DFT results

Task: estimate the r2SCAN with HSE06 band edges result for a vanadium phosphide contact on α-Ga2O3(0001) (remark: this method failed its lab check).
Answer: n-type Schottky barrier 0.56 eV and p-type Schottky barrier 4.06 eV

Q: What does r2SCAN+rVV10 with HSE06 band edges give for an orthorhombic hafnium pentatelluride (021) contact to rhombohedral indium fluoride (01-12) (remark: this method failed a lab check: a barrier's change between two metals on one substrate)?
A: The n-type Schottky barrier is 0.37 eV and the p-type Schottky barrier is 6.07 eV.

Task: estimate the r2SCAN with HSE06 band edges result for ScRh3 on InGaAs2(001) (remark: this method failed its lab check).
Answer: n-type Schottky barrier -0.18 eV and p-type Schottky barrier 0.70 eV

Q: What does r2SCAN with hybrid band edges give for amorphous Al0.8Er0.2O1.5 on 4H-SiC (remark: a learned potential made the glass; this method failed a lab check: barrier for electrons; 4f levels left out)?
A: The conduction band offset (CBO, Al0.8Er0.2O1.5 relative to 4H-SiC) is 1.051 eV.

Task: estimate the r2SCAN+rVV10 with HSE06 band edges result for NiAl(110) on CeO2(111) (fluorite structure).
Answer: n-type Schottky barrier 0.74 eV

Q: What does r2SCAN+rVV10 with HSE06 band edges give for an orthorhombic hafnium monosilicide (001) contact to trigonal CaCd2As2(0001) (remark: this method failed a lab check: a barrier's change between two metals on one substrate)?
A: The n-type Schottky barrier is 0.47 eV and the p-type Schottky barrier is 0.44 eV.

Task: estimate the r2SCAN+rVV10 with HSE06 band edges result for a rhombohedral PdCoO2(01-12) contact to cubic boron phosphide (111)B (remark: this method failed a lab check: a barrier's change between two metals on one substrate).
Answer: n-type Schottky barrier 1.45 eV and p-type Schottky barrier 0.51 eV

Task: estimate the r2SCAN+rVV10 with HSE06 band edges result for a cubic copper(100) contact to tetragonal hafnium oxide (001) (remark: this method failed a lab check: a barrier's change between two metals on one substrate).
Answer: n-type Schottky barrier 1.55 eV and p-type Schottky barrier 4.76 eV